DFT results

| compound | method | remark | result |
|---|---|---|---|
| Rh(001) on CaF2(111) (fluorite structure) | r2SCAN+rVV10 with HSE06 band edges | - | barrier height ΦBn 4.35 eV |
| V(100)/1L MoSSe (S side down) contact | r2SCAN+rVV10 with HSE06 band edges | the sheet didn't stay whole; this method failed a lab check: a barrier's change between two contacts, against spectra | barrier height ΦBn 1.236 eV; barrier height ΦBp 0.711 eV |
| Hf5Sn3/InGaP2(001) interface | r2SCAN with HSE06 band edges | this method failed its lab check | barrier height ΦBn 0.64 eV; barrier height ΦBp 1.09 eV |
| NiGa/AlN(000-1) interface | r2SCAN with HSE06 band edges | this method failed its lab check | barrier height ΦBn 2.40 eV; barrier height ΦBp 3.21 eV |